DFT results

Mn3Ga4 [C2/m] by DFT-r2SCAN => ρ_calc 6.78 g/cm^3, energy relative to the most stable decomposition products 65 meV per atom, atomization energy per atom 3.15 eV per atom, electronic density of states at the Fermi level N(EF) 0.41 per eV per atom
NiP [Pbca] by DFT-r2SCAN => ρ_calc 5.96 g/cm^3, energy relative to the most stable decomposition products 17 meV per atom, atomization energy per atom 4.49 eV per atom, electronic density of states at the Fermi level N(EF) 0.29 per eV per atom